crystal, symmetry, case, functional, remark, result
Ba1 Lu2 O4, I4_1/amd, "point defect P_O, sublattice concentration 1/16", HSE06 hybrid DFT, doubtful: two programs disagree under PBEsol, maximum local spin moment 0.592 μ_B
(010)-oriented Al1 Au1 surface, Pnma, t_film = 3.5 Å, PET-OMAD-S (machine-learned potential), -, surface energy 1.20 J/m^2
MgAg2GeS4, I-4, -, vdW-DF3-opt2, doubtful, harmonic average of the effective mass of holes over crystal directions 0.671 mₑ
Ta1 W2, C2/m, -, OFR2, -, electronic DOS in a window of about ±0.2 eV centered on the Fermi energy 0.420 states/eV per atom
(100)-oriented Co3 Ta1 surface, I4/mmm, t_film = 5.4 Å, EAM (force field), -, surface energy 2.20 J/m^2
As1 Ga5 In3 P7, Pmm2, "point defect Pb_Ga (site 4 of 5), sublattice concentration 1/10", MACE-MPA-0 (machine-learned potential), -, ΔE_sub 1.59 eV
S7 Sn4 Te1, P3m1, "2D sheet, 1L nanosheet", GW (G₀W₀@r2SCAN), -, calculated direct band gap 2.457 eV
Ge3 Si3 Ta2 W1, C2, "neutral point defect Si_Ge (14-fold site), 27 atoms per supercell", r2SCAN meta-GGA, -, average outward relaxation of the first-neighbor shell around the defect -0.017 Å; maximum change in position of a host atom 0.038 Å
ThCr2Si2-type BaRu2As2, I4/mmm, "point defect Cr_Ru, 25% Cr doping", r2SCAN meta-GGA, -, electronic DOS in a window of about ±0.4 eV centered on the Fermi energy 0.546 states/eV per atom; spin polarisation in the vicinity of the Fermi level -34.03 %; total spin magnetic moment of the cell 2.736 μ_B; maximum local spin moment 3.094 μ_B
Au3 Ba4, P-1, -, DFT (PBEsol), doubtful: it relaxed to a cell whose proportions differ from the given one's by over 8%, Debye temperature (elastic) 109.7 K
Hg3 Mg1 S4, P-43m, -, revTPSS, -, m_e* 0.08 mₑ
Cu2 Ge1 Te4 Zn1, I-4, "point defect Cr_Cu (site 2 of 2), sublattice concentration 1/8", r2SCAN+rVV10, "doubtful: the moment doesn't fit the electron count, so bands are partly filled on this k-mesh", total spin magnetic moment of the cell 4.72 μ_B; maximum local spin moment 3.998 μ_B
Al5 As6 Ga1, P-4m2, "point defect Ge_Ga, sublattice concentration 1/4", optB88-vdW, doubtful, total spin magnetic moment of the cell 0.001 μ_B; maximum local spin moment 0.000 μ_B
Ga2 Ni1 V1, P4/mmm, -, DFT-LDA, -, electronic DOS in a window of about ±0.2 eV centered on the Fermi energy 0.533 states/eV per atom; ⟨v_F⟩ 3.444 10⁵ m/s
N7 Sc4 Y3, Immm, "point defect C_N (site 3 of 4), sublattice concentration 1/14", r2SCAN meta-GGA, -, total spin magnetic moment of the cell 0.999 μ_B; maximum local spin moment 0.571 μ_B
Fe1 Rh2 S4, I4_1/amd, "neutral point defect v_Rh, supercell size: 28 atoms, reference: pure elements", MACE-MPA-0 (machine-learned potential), -, defect formation enthalpy ΔH_f 1.62 eV
HfTaAg, P4/nmm, "Zr substituting for Ta, 1 in 8", TM, -, electronic DOS in a window of about ±0.4 eV centered on the Fermi energy 0.841 states/eV per atom
Bi1 Co3 La3, P6_3/m, -, HSE06 hybrid DFT, -, electronic DOS in a window of about ±0.4 eV centered on the Fermi energy 0.438 states/eV per atom; spin polarisation in the vicinity of the Fermi level -24.63 %; maximum local spin moment 1.952 μ_B
Pt4AuCu, P4/mmm, "(101) surface, 10.7 Å film", HSE06 hybrid DFT, -, electronic DOS in a window of about ±0.2 eV centered on the Fermi energy 0.620 states/eV per atom
YAuO2, R-3m, "neutral Au vacancy, 28-atom cell", mTASK, -, total spin magnetic moment of the cell 1 μ_B; maximum local spin moment 0.121 μ_B
Au1 Si1 Y1, P6_3/mmc, "neutral point defect Au_Si, supercell size: 24 atoms, reference: pure elements", OFR2, doubtful: it includes the strain energy of another functional's geometry, defect formation enthalpy ΔH_f 0.76 eV
Cl4 Ga1 O1 Ta1, C2, -, DFT (PBEsol), doubtful: it includes the strain energy of another functional's geometry, formation energy per atom -1.59 eV/atom
TiRhP, P31m, "neutral Ti-on-Rh antisite, 27-atom cell, from the pure elements", WC, doubtful: it includes the strain energy of another functional's geometry, defect formation enthalpy ΔH_f 0.12 eV
Hf3Zr9Mo3C13F2, P1, far pair, HSE03, -, electronic DOS in a window of about ±0.4 eV centered on the Fermi energy 0.215 states/eV per atom
Ba1 Mg2 S3, Immm, "neutral point defect S_Mg, 30 atoms per supercell", DFT-LDA, -, calculated maximum bandgap in the neighbourhood of the Fermi energy 1.778 eV; calculated occupied-unoccupied gap 1.778 eV
C2 Hf3 P2 Zr3, Cm, -, r2SCAN+SOC, doubtful: it includes the strain energy of another functional's geometry, enthalpy of mixing ΔH_mix from the Cmcm end members Zr3CP and Hf3CP 1.688 meV atom⁻¹
Cs1 Hg3 Rb1 S8 Sn2, P1, -, r2SCAN meta-GGA, -, Debye temperature (elastic) 124.7 K
As1 Cs1 Zn1, P6_3/mmc, "neutral point defect Zn_As, supercell size: 24 atoms, reference: pure elements", BEEF-vdW, doubtful: it includes the strain energy of another functional's geometry, defect formation enthalpy ΔH_f 2.15 eV
(100)-oriented Nb5 Pd2 surface, I4/mmm, t_film = 4.9 Å, rev-vdW-DF2, -, electronic DOS in a window of about ±0.2 eV centered on the Fermi energy 0.918 states/eV per atom
Sr4Mg3Al, P4/mmm, "neutral Mg vacancy (8-fold site), 32-atom cell, from the pure elements", MS-B86bl, doubtful: it includes the strain energy of another functional's geometry, defect formation enthalpy ΔH_f 0.46 eV
P4 S1 Y5, -, "thin (100)-oriented layer, thickness ≈ 9 Å, indexed as {310} in the underlying cubic cell, La substituted for the outermost Y", MS1, -, electron work function 2.63 eV
(001)-oriented Nb3 Ru1 surface, Cmcm, t_film = 6.8 Å, r2SCAN meta-GGA, -, mean nearest-neighbour distance 2.709 Å; film thickness (nucleus to nucleus) 4.636 Å; minimum nearest-neighbour distance 2.607 Å